DFT results

formula	space group	case	method	remark	work function φ [eV]
β-technetium trichloride	-	sheet, 2-layer slab	r2SCAN	-	5.59
MoZrTi<sub>2</sub>Se<sub>8</sub>	-	point defect V<sub>Ti</sub><sup>0</sup> in a sheet, periodic cell with 24 atoms	r2SCAN	-	5.70
RhMoTaTi	F-43m	(110) facet, slab thickness = 8.8 Å	PBEsol	-	4.66
Ti2Ni2Zn3	R-3m	(0001) surface, 12.4 Å film	LDA	-	4.55
AgCu2AuSn2	Cmcm	(010) surface, 18.9 Å film	r2SCAN	-	4.55
Hf2MnIr	P4/mmm	(110) surface, 6.7 Å film	r2SCAN	-	4.11
Cr<sub>5</sub>W	C2/m	(110) facet, slab thickness = 11.0 Å	optPBE-vdW	-	4.32
FeSrN<sub>2</sub>	-	(110) film, around 9 Å in thickness, indices relative to the ordered structure's axes, outermost N exchanged for As	HSE06	-	3.09
PdBaGe<sub>3</sub>	I4mm	(100) facet, slab thickness = 4.5 Å	HSE12s	doubtful	3.68
ordered TiTa<sub>0.5</sub>Nb<sub>0.5</sub>C<sub>2</sub>	P4mm	(110) facet, slab thickness = 6.6 Å	HSE06	-	3.73
Al<sub>2</sub>Au<sub>2</sub>U	Cmme	(110) facet, slab thickness = 4.3 Å	r2SCAN	not the ground state; doubtful: this method may have relaxed the cell to another structure than the given one	3.87
ordered ScAs<sub>0.5</sub>Sb<sub>0.5</sub>	P4/mmm	(110) facet, slab thickness = 16.9 Å	WC	-	4.44